Calculated properties

LAK on r2SCAN geometries run on gallium zinc oxide (amorphous, 1 Ga per 1 Zn), O atom (bonded to 1 Ga and 3 Zn; 2.88 Å from the defect) at interstitial H (charge -1; as a hydroxyl; nearest metals Zn at 2.2 Å, Zn at 2.3 Å, Ga at 2.4 Å, Ga at 2.5 Å and Zn at 2.6 Å) (remark: such values missed their lab check; a learned potential made the glass; metals trap two of the electrons; includes a lasting rearrangement of the glass) finished: NQCC C_Q for ¹⁷O = -2.60 MHz
harmonic transition-state theory on rev-vdW-DF2 run on AlHCl(ads) → AlH(ads) + Cl(ads) on RuAl(110) with mixed Al/Ru termination (remark: this method missed its lab check on barriers) finished: log10 of the forward rate constant in s⁻¹ at 200 °C = 4.2, log10 of the forward rate constant in s⁻¹ at 300 °C = 5.6, log10 of the forward rate constant in s⁻¹ at 400 °C = 6.6, log10 kb (s⁻¹ per site, unit coverages) at 300 °C = 11.4
HSE06 run on InP, O_P-Sn_In, lowest formation energy configuration for each q (remark: the pair may not be bound) finished: relaxation volume for q = +2, EF at the VBM = -6.9 Å3, relaxation volume of the defect with charge +2, electron chemical potential at the CBM = 21.5 Å3, minimum dE_f/dε over defect orientations for biaxial tensile strain in the (001) plane, q = +2, EF at the VBM = 13 meV/%, maximum dE_f/dε over defect orientations for biaxial tensile strain in the (001) plane, q = +2, EF at the VBM = 35 meV/%, strain sensitivity of the defect formation energy under [110] uniaxial tensile stress, signed minimum over orientations (q = +2, Fermi level at VBM) = -23 meV/%, max. dE_f/dε over orientations (uniaxial stress ∥ [110], tensile ε > 0, q = +2, EF = E_VBM) = 44 meV/%
HISS run on an O dangling bond (backed by one Al) with F in place of the O near the interface of amorphous Al2O3 on monolayer WSe2, 1.0 Å into the amorphous Al2O3 from interface 2 (remark: one site in one model; a nearby site is lower; a lower state of another sort isn't counted; includes a wider rearrangement of the stack; the defect moves or rebonds away from this site; not checked against measurements) finished: passivation reaction energy (negative if exothermic) exchanging atoms with F2 molecules and O2 molecules (Fermi level at mid-gap of monolayer WSe2) = -2.76 eV